{"formula": "α-molybdenum disilicide", "case": "Ta-for-Mo substitution (Ta_Mo)", "xc": "RPBE", "remark": "not checked against measurements", "relaxation volume [Å³]": 3.3, "slope of the formation energy with tensile biaxial strain in the (001) plane [meV/%]": -32, "slope of the formation energy with tensile strain under uniaxial stress along [100] [meV/%]": -12}
{"formula": "amorphous InGaZnO4 (a-InGaZnO4)", "case": "O atom (bonded to 1 Ga and 2 Zn; 3.38 Å from the defect) at an O vacancy (charge 0; the missing O was bonded to 2 In, 1 Ga and 1 Zn; nearest metals In at 1.9 Å, Zn at 2.0 Å, Ga at 2.0 Å, In at 2.1 Å and Zn at 3.3 Å)", "xc": "HSE06 on r²SCAN geometries", "remark": "such values missed their lab check; a learned potential made the glass", "quadrupole coupling C_Q of ¹⁷O [MHz]": 4.94}
{"formula": "gold", "case": "migration of the Au vacancy, path: a nearest-neighbour hop", "xc": "DFT (PBEsol)", "remark": "this method missed its lab check", "migration barrier at a hydrostatic volume change of -1.5% [eV]": 0.691, "migration barrier at a hydrostatic volume change of +1.5% [eV]": 0.601, "migration barrier at -2% biaxial strain in the (111) plane in the most favourable orientation [eV]": 0.684, "migration barrier at +2% biaxial strain in the (111) plane in the most favourable orientation [eV]": 0.590, "migration barrier at -1% strain under uniaxial stress along [100] in the most favourable orientation [eV]": 0.625, "migration barrier at +1% strain under uniaxial stress along [100] in the most favourable orientation [eV]": 0.595}
{"formula": "gaseous GaMe(OAc)", "case": "name: (acetato)(methyl)gallium", "xc": "binary-encounter-Bethe (BEB) theory on Hartree-Fock orbitals with an ωB97M-V threshold", "remark": "not checked against measurements", "peak total electron-impact ionization cross section [Å²]": 12.5, "electron energy at the peak of the ionization cross section [eV]": 84}
{"formula": "reaction cyclo[CH2CH2CHCHCH]* → CpH* + H* on Si-terminated C49-TiSi2(021) (axes a < c < b)", "xc": "rev-vdW-DF2", "C-H distance in the transition state (breaking bond) [Å]": 1.83, "magnitude of the transition state's imaginary frequency (rigid slab) [cm-1]": 414, "net Bader charge on the adsorbate in the transition state [e]": -0.85, "zero-point correction to the forward barrier [eV]": -0.19}
{"formula": "gas-phase dissociation ZnCl(NEt2) → Zn(NEt2) + Cl", "xc": "r²SCAN-D4//ωB97X-D3(BJ)", "remark": "not checked against measurements", "bond dissociation energy at 0 K [eV]": 4.63}
{"formula": "LuCd2", "sg": "P6/mmm, no. 191", "case": "(0001) top surface, current in that plane and perpendicular to [11-20], single crystal with fully diffuse surfaces", "xc": "PBEsol + a Boltzmann size-effect model", "remark": "not checked against measurements; its bulk resistivity comes from a calculation that missed its lab check; the phonons aren't converged; the lattice has imaginary phonons at 295 K in one or more functionals", "square-wire resistivity at 295 K (5 nm wide) [μΩ cm]": 44.2, "square-wire resistivity at 295 K (10 nm wide) [μΩ cm]": 30.6, "square-wire resistivity at 295 K (20 nm wide) [μΩ cm]": 23.8}
{"formula": "2H-tungsten diselenide", "sg": "P6_3/mmc, no. 194", "case": "interstitial H (H_i)", "xc": "r²SCAN+rVV10 with HSE06 band edges", "remark": "a charge may not be stable; not checked against measurements", "transition level above valence band (0/-1) [eV]": 1.47, "transition level below conduction band (0/-1) [eV]": 0.03}
{"formula": "NH3(ads) on TiN(100), mixed N–Ti termination", "case": "1.07 nm² cell", "xc": "harmonic free energies on rev-vdW-DF2", "remark": "not checked against measurements; rough, and ignores reactions", "equilibrium coverage (200 °C, under 10 Pa of NH3) [per nm²]": 0.0, "equilibrium coverage (300 °C, under 10 Pa of NH3) [per nm²]": 0.0, "equilibrium coverage (400 °C, under 10 Pa of NH3) [per nm²]": 0.0}
{"formula": "orthorhombic dinickel silicide", "xc": "RPBE", "remark": "not checked against measurements", "ballistic conductance per area (across the (001) plane) [×10¹⁵ S/m²]": 0.577, "ballistic conductance per area (across the (100) plane) [×10¹⁵ S/m²]": 0.647, "ballistic conductance per area (across the (010) plane) [×10¹⁵ S/m²]": 0.607, "ballistic conductance per area (across the (110) plane) [×10¹⁵ S/m²]": 0.637, "ballistic conductance per area (across the (101) plane) [×10¹⁵ S/m²]": 0.645, "ballistic conductance per area (across the (011) plane) [×10¹⁵ S/m²]": 0.604}
{"formula": "hydroxylated (0001) surface of α-quartz SiO2 with 9.7 geminal Si-OH groups per nm²", "case": "etch step (*O)2SiF(OH) + HF(g) + NH3(g) → (*O)2SiF2 + H2O(g) + NH3(g) (HF replacing OH, with NH3 as the proton's relay), 1.44 nm² cell", "xc": "transition-state theory on r²SCAN+rVV10", "remark": "this method missed its lab check on barriers; a higher saddle may lie on the way; a lower adsorbed state, with the proton already passed, may exist; a proton is already shared or passed in the adsorbed state; the products lie above the transition state; the saddle covers only a later part of the step; the saddle may be that of another motion", "log10 of the rate constant of crossing the barrier in s⁻¹ (from the adsorbed state, 25 °C)": 2.6, "log10 of the rate constant of crossing the barrier in s⁻¹ (from the adsorbed state, 250 °C)": 7.6, "log10 of the rate constant of crossing the barrier in s⁻¹ (from the adsorbed state, 600 °C)": 10.4}
{"formula": "the aqueous cleavage of the B-N bond of B(OH)2-NHB(NH2)2 (a cluster model of boron nitride) by OH⁻", "case": "3 further explicit waters, etchant at 1 mol/L, associative path", "xc": "PBE0-D3(BJ)/SMD//B3LYP-D4", "remark": "this method missed its lab check", "Gibbs energy of the reactant complex relative to the separated reactants (25 °C) [kJ/mol]": 2.3, "Gibbs energy of the first transition state relative to the separated reactants (B-O forms and H transfer, 25 °C) [kJ/mol]": 63.0, "Gibbs energy of the first intermediate relative to the separated reactants (adduct, 25 °C) [kJ/mol]": 27.4, "Gibbs energy of the second transition state relative to the separated reactants (H transfer, 25 °C) [kJ/mol]": 37.9, "Gibbs energy of the second intermediate relative to the separated reactants (adduct, 25 °C) [kJ/mol]": 26.8, "Gibbs energy of the third transition state relative to the separated reactants (B-N breaks, 25 °C) [kJ/mol]": 36.9}
{"formula": "zinc oxide", "case": "Ca-for-Zn substitution (Ca_Zn), neutral, 1e20 defects/cm³", "xc": "HSE06 (partly with r²SCAN force constants) + T-matrix and Boltzmann transport", "remark": "the same calculation in r2SCAN missed its lab check", "lattice thermal conductivity at 300 K (perpendicular to c) [W/(m K)]": 44.8, "lattice thermal conductivity at 300 K (along c) [W/(m K)]": 43.0}
{"formula": "amorphous mixed oxide of indium, gallium and zinc in the atomic proportions 4:1:1", "case": "O atom (neighbours Zn at 1.93 Å (which has 4 O), Zn at 1.94 Å (4 O), In at 2.01 Å (5 O), Zn at 2.16 Å (5 O)), defect-free, quenched sample 1", "xc": "DFT (r2SCAN)", "remark": "not checked against measurements; a learned potential made the glass", "initial-state O 1s binding-energy shift (relative to its element's mean in the defect-free film) [eV]": -0.08}
{"formula": "clean Mo(110)", "case": "inhibitor layer of acetic acid (bound by AcOH → C2H3O* + O* + ½ H2), 1.54 nm² cell", "xc": "rev-vdW-DF2//r²SCAN+rVV10", "remark": "r2SCAN+rVV10 missed its lab check on layers' densities and losses; the first product reacted further", "reaction energy per added molecule (from 3.9 to 4.6 per nm²) [eV]": -1.79}
{"formula": "reaction TiCpCl3* → TiCpCl2* + Cl* on Al-terminated γ-TiAl(110)", "xc": "harmonic transition-state theory on r²SCAN+rVV10//rev-vdW-DF2", "remark": "the same calculation in rev-vdW-DF2 missed its lab check on barriers; the energy of spin polarization is rev-vdW-DF2's; only an estimate, as no saddle converged; the slab's lower magnetic state isn't used", "log10 of the forward rate constant in s⁻¹ (200 °C)": 9.8, "log10 of the forward rate constant in s⁻¹ (300 °C)": 10.1, "log10 of the forward rate constant in s⁻¹ (400 °C)": 10.3, "log10 of the backward rate constant in s⁻¹ (300 °C, per site at unit coverages)": 3.0, "log10 of the reaction probability per collision from the gas (300 °C)": -0.1}